Calculated properties

r2SCAN meta-GGA gives Cd3MnTe4 [Pmm2] a min ω_opt(Γ) of 34 cm⁻¹.
strained cells' levels (r2SCAN, without spin-orbit coupling) gives TlBrF [Pm] a hole deformation potential of 2.6 eV.
r2SCAN+rVV10 gives Ruddlesden–Popper Ba3Sn2O7(001) surface a valence band maximum below the vacuum level of 3.95 eV.
the bands' velocities (r2SCAN, with PBEsol's spin-orbit correction) predicts that Sc5SiTe5 [C2/m] has a r2SCAN plasma frequency of 2.51 eV.
r2SCAN meta-GGA predicts that Pd7Ge [Fm-3m] has a volume of 14.8 Å³ per atom.
r2SCAN meta-GGA gives YNi2Ga5(100) surface [Immm] (ISPIN = 1) a surface energy per unit area of 1.28 J/m^2.
r2SCAN+rVV10 gives W3Se5S [C2/m] a formation enthalpy of -0.66 eV atom⁻¹.
r2SCAN meta-GGA predicts that Zn2TiON2 [P2_1] has a formation enthalpy of -1.27 eV atom⁻¹.
r2SCAN meta-GGA predicts that Dy3SnC [Pm-3m] has a ρph(300 K) along the best-conducting direction (r2SCAN) of 33.99 μΩ-cm.
r2SCAN+rVV10 gives Nowotny–Juza LiZnAs a magnetization M of 0.00 μ_B/atom.
r2SCAN meta-GGA predicts that RhCuB(010) surface [Fdd2] has a vacuum work function of 5.14 eV.
r2SCAN+rVV10 predicts that In4PS3 [I4/mmm] has a calculated density of 5.69 g/cm³, an E_compound − E_competing phases of 105 meV atom⁻¹, a cohesive energy of 3.43 eV atom⁻¹ and a density of states at the Fermi level of 0.34 per eV per atom.
r2SCAN meta-GGA gives Sc3Mo4 [R-3m] a volume of 18.3 Å³ per atom.
r2SCAN, with independent particles gives Hf3TaAl2C2 [P3m1] a film k at 365 nm of 2.38 and a n_film(365 nm) of 2.83.
HSE06 hybrid DFT gives LuInO3 [P6_3cm] a formation enthalpy of -2.63 eV atom⁻¹.
HSE06 hybrid DFT predicts that ordered Cs0.5Li0.5F [C2/c] has a computed bandgap of 8.72 eV.